| compound | system | method | ECN(F) | average bond length of F [Å] |
|---|---|---|---|---|
| monoclinic (P21/c) ZrO2 with N on 3.12% of the anion sites and F on 3.12% of the anion sites | no applied stress or strain, modeled with a Zr<sub>32</sub>O<sub>60</sub>N<sub>2</sub>F<sub>2</sub> cell | r²SCAN+rVV10 | 2.9 | 2.223 |
| polar orthorhombic (Pca21) ZrO2 with Gd on 6.25% of the cation sites and F on 3.12% of the anion sites | stress-free, one quasi-random Zr30Gd2O62F2 cell | r²SCAN+rVV10 | 2.9 | 2.230 |